transition-state theory on optB88-vdW//r2SCAN+rVV10 predicts that the reaction [C4H9O3P]H* + HfCp2Me2 → [C4H9O3P]Hf(C5H5)2Me* + CH4 (HfCp2Me2 = bis(cyclopentadienyl)dimethylhafnium) at a full inhibitor layer of butylphosphonic acid (bound by BuPO3H2 → PC4H10O3* + ½ H2; 5.4 per nm²), less one molecule per cell, on pristine W(110) (1.48 nm² cell, gas at 10 Pa) (remark: not checked against measurements; the reference layer relaxed to a lower form; with estimated vibrations) has a decadic logarithm of the reverse reaction rate constant, k in s⁻¹, at 250 °C of 9.5 and a log10 of the reaction probability at 250 °C of -17.9.

transition-state theory on HSE06-D3(BJ)//r2SCAN+rVV10 gives the reaction O-H* + MoOF4 → O-MoOF3* + HF on hydroxylated monoclinic ZrO2(-111), with 4.5 bridging OH per nm² (1.33 nm² cell, gas at 10 Pa) (remark: r2SCAN+rVV10 missed its lab check on sticking probabilities; a lower path may exist) a decadic logarithm of the reverse reaction rate constant, k in s⁻¹, at 250 °C of 3.3 and a log10 of the reaction probability at 250 °C of 0.0.

transition-state theory on HSE06-D3(BJ)//r2SCAN+rVV10 predicts that the reaction [C4H10N]H* + HfCp(NMe2)3 → [C4H10N]Hf(C5H5)(NMe2)2* + HNMe2 (HfCp(NMe2)3 = (cyclopentadienyl)tris(dimethylamido)hafnium) at a full inhibitor layer of butylamine (bound by BuNH2 → C4H11N*; 1.7 per nm²) on a-Si$_3$N$_4$ with 4.3 NH$_2$/nm² and 4.3 NH/nm² (1.16 nm² cell, gas at 10 Pa) (remark: not checked against measurements; a product has no bond to the surface, and might desorb; an unconfirmed saddle; its edge-sharing tetrahedra may be unusually reactive; one patch of a glass that a learned potential made; other bonds change too; the slab has a lower form; with estimated vibrations) has a decadic logarithm of the reverse reaction rate constant, k in s⁻¹, at 250 °C of 9.5.

transition-state theory on r2SCAN+rVV10 gives the reaction [C2H5O]* + HfCl4 → Cl* + [C2H5O]HfCl3 at a full inhibitor layer of ethanol (bound by EtOH → C2H5O* + ½ H2; 5.4 per nm²), less one molecule per cell, on pristine Co(0001) (1.47 nm² cell, gas at 10 Pa) (remark: not checked against measurements; from a constrained structure, not a true saddle; other bonds change too; the reference layer relaxed to a lower form; the top may be a constrained point on the way into the layer; with estimated vibrations) a decadic logarithm of the reverse reaction rate constant, k in s⁻¹, at 250 °C of -4.0.

transition-state theory on r2SCAN+rVV10 gives the reaction MoCl5 → MoCl4* + Cl* at a full inhibitor layer of pivalic acid (bound by tBuCOOH → C5H9O2* + ½ H2; 3.9 per nm²), less one molecule per cell, on clean TiN(100) surface (1.78 nm² cell, gas at 10 Pa) (remark: not checked against measurements; a product has no bond to the surface, and might desorb; each molecule is taken to wait as the bound ion; with estimated vibrations) a decadic logarithm of the reverse reaction rate constant, k in s⁻¹, at 400 °C of 6.6.

transition-state theory on ωB97M-V//r2SCAN+rVV10 predicts that the reaction O-H* + Hf(OtBu)4 → O-Hf(OtBu)3* + tBuOH (Hf(OtBu)4 = tetrakis(tert-butoxo)hafnium) at a full inhibitor layer of trimethoxy(propyl)silane (bound by Si(nPr)(OMe)3 + H* → SiC5H13O2* + CH4O; 2.5 per nm²), less one molecule per cell, on amorphous HfO$_2$ with 6.7 OH per 100 Å² of surface (1.19 nm² cell, gas at 10 Pa) (remark: not checked against measurements; from a constrained structure, not a true saddle; one patch of a glass that a learned potential made; the top may be a constrained point on the way into the layer; with estimated vibrations) has a decadic logarithm of the reverse reaction rate constant, k in s⁻¹, at 250 °C of 7.0 and a log10 of the reaction probability at 250 °C of -9.7.

transition-state theory on optB88-vdW//r2SCAN+rVV10 predicts that the reaction HfCl4 → HfCl3* + Cl* at a full inhibitor layer of pyridine (bound by pyridine → C5H4N* + ½ H2; 4.6 per nm²) on bare Mo(110) (1.54 nm² cell, gas at 10 Pa) (remark: not checked against measurements; other bonds change too; with estimated vibrations) has a decadic logarithm of the reverse reaction rate constant, k in s⁻¹, at 250 °C of 3.4.

transition-state theory on optB88-vdW//r2SCAN+rVV10 predicts that the reaction HfCp(NMe2)3 → C11H22HfN3* + H* (by C-H scission; HfCp(NMe2)3 = (cyclopentadienyl)tris(dimethylamido)hafnium) at a full inhibitor layer of butyl(dimethylamino)dimethylsilane (bound by SiMe2(nBu)(NMe2) → SiC8H20N* + ½ H2; 1.3 per nm²) on pristine Cu(111) (1.48 nm² cell, gas at 10 Pa) (remark: not checked against measurements; a product has no bond to the surface, and might desorb; with estimated vibrations) has a decadic logarithm of the reverse reaction rate constant, k in s⁻¹, at 250 °C of 12.6.

transition-state theory on rev-vdW-DF2//r2SCAN+rVV10 gives the reaction O-H* + Ru(acac)2(CO)2 → O-Ru(acac)(CO)2* + Hacac (Ru(acac)2(CO)2 = bis(acetylacetonato)dicarbonylruthenium) at a full inhibitor layer of (dimethylamino)trimethylsilane (bound by SiMe3(NMe2) + H* → SiC3H9* + C2H7N; 2.8 per nm²), less one molecule per cell, on amorphous SiO$_2$ with 4.1 OH per 100 Å² of surface (1.45 nm² cell, gas at 10 Pa) (remark: not checked against measurements; from a constrained structure, not a true saddle; one patch of a glass that a learned potential made; the slab has a lower form; the top may be a constrained point on the way into the layer; with estimated vibrations) a decadic logarithm of the reverse reaction rate constant, k in s⁻¹, at 250 °C of 6.0 and a log10 of the reaction probability at 250 °C of -18.2.

transition-state theory on optB88-vdW//r2SCAN+rVV10 predicts that the reaction O-H* + MoO2Cl2 → O-MoO2Cl* + HCl at a full inhibitor layer of acetic acid (bound by AcOH + OH* → C2H3O2* + H2O; 3.9 per nm²), less one molecule per cell, on amorphous Ta$_2$O$_5$ with 4.7 OH per 100 Å² of surface (1.27 nm² cell, gas at 10 Pa) (remark: not checked against measurements; from a constrained structure, not a true saddle; one patch of a glass that a learned potential made; other bonds change too; the slab has a lower form; with estimated vibrations) has a decadic logarithm of the reverse reaction rate constant, k in s⁻¹, at 400 °C of 8.6.

transition-state theory on r2SCAN+rVV10 gives the reaction Si-H* + MoOF4 → Si-F* + MoHOF3 on 2×1-reconstructed Si(100) with both atoms of each dimer terminated by one H apiece (1.18 nm² cell, gas at 10 Pa) (remark: this method missed its lab check on sticking probabilities) a decadic logarithm of the reverse reaction rate constant, k in s⁻¹, at 250 °C of 5.9 and a log10 of the reaction probability at 250 °C of -8.5.

transition-state theory on ωB97M-V//r2SCAN+rVV10 gives the reaction MoOCl4* + H2 → MoHOCl3* + HCl on amorphous Al2O3 with 7.2 OH per nm², carrying the product of MoCl5 → MoCl4* + Cl* (with one of the surface's O pulled off it and onto the Mo in the product's settled form, so that the unit has no bond to the surface) (1.11 nm² cell, gas at 10 Pa) (remark: not checked against measurements; one patch of a glass that a learned potential made; the precursor's own reaction is doubtful; the slab has a lower form) a decadic logarithm of the reverse reaction rate constant, k in s⁻¹, at 250 °C of 10.0.

transition-state theory on optB88-vdW//r2SCAN+rVV10 gives the reaction TiBr4 → TiBr3* + Br* on bare Ru(0001) (1.01 nm² cell, gas at 10 Pa) (remark: r2SCAN+rVV10 missed its lab check on sticking probabilities; a higher saddle may lie on the way; other bonds change too) a decadic logarithm of the reverse reaction rate constant, k in s⁻¹, at 250 °C of 10.2.

transition-state theory on rev-vdW-DF2//r2SCAN+rVV10 predicts that the reaction O-H* + Ru(tmm)(CO)3 → O-Ru(CO)3(tmm·H)* (Ru(tmm)(CO)3 = tricarbonyl(trimethylenemethane)ruthenium) at a full inhibitor layer of (dimethylamino)trimethylsilane (bound by SiMe3(NMe2) + H* → SiC3H9* + C2H7N; 2.7 per nm²), less one molecule per cell, on amorphous MoO3 with 4.1 OH per nm² (a model of molybdenum's native oxide) (1.46 nm² cell, gas at 10 Pa) (remark: not checked against measurements; from a constrained structure, not a true saddle; one patch of a glass that a learned potential made; with estimated vibrations) has a decadic logarithm of the reverse reaction rate constant, k in s⁻¹, at 250 °C of 6.3.

transition-state theory on r2SCAN+rVV10 predicts that the reaction Mo(cht)(CO)3 → C10H7MoO3* + H* (by C-H scission; Mo(cht)(CO)3 = tricarbonyl(cycloheptatriene)molybdenum) on pristine Pt(111) (1.07 nm² cell, gas at 10 Pa) (remark: this method missed its lab check on sticking probabilities; a lower, reacted state exists; crowded by its periodic images; its electronic state is in doubt) has a decadic logarithm of the reverse reaction rate constant, k in s⁻¹, at 250 °C of 7.0 and a log10 of the reaction probability at 250 °C of 0.0.

transition-state theory on optB88-vdW//r2SCAN+rVV10 predicts that the reaction RuO4 → RuO4 (which only trades O with the surface, and is left with no bond to it) on a-WO$_3$ surface (4.1 OH nm⁻²) representing the native oxide of tungsten (1.46 nm² cell, gas at 10 Pa) (remark: r2SCAN+rVV10 missed its lab check on sticking probabilities; a product has no bond to the surface, and might desorb; one patch of a glass that a learned potential made; the saddle covers only part of the step; the saddle may be that of another motion) has a decadic logarithm of the reverse reaction rate constant, k in s⁻¹, at 250 °C of 1.7.

transition-state theory on r2SCAN+rVV10 gives the reaction [C6H6N]* + MoO2Cl2 → Cl* + [C6H6N]MoO2Cl at a full inhibitor layer of aniline (bound by aniline + OH* → C6H6N* + H2O; 4.3 per nm²), less one molecule per cell, on amorphous InGaZnO$_4$ with 6.9 OH per 100 Å² of surface (1.16 nm² cell, gas at 10 Pa) (remark: not checked against measurements; an unconfirmed saddle; in the adsorbed product the ligand only bridges to the surface; one patch of a glass that a learned potential made; the slab has a lower form; with estimated vibrations) a decadic logarithm of the reverse reaction rate constant, k in s⁻¹, at 400 °C of 10.7.

transition-state theory on rev-vdW-DF2//r2SCAN+rVV10 predicts that the reaction Mo(CO)6 → Mo(CO)5* + CO* (with further changes of bonds) on bare TiSi$_2$ (C54) (001) (1.57 nm² cell, gas at 10 Pa) (remark: this method missed its lab check on sticking probabilities; other bonds change too; the slab has a lower form) has a decadic logarithm of the reverse reaction rate constant, k in s⁻¹, at 250 °C of 7.3.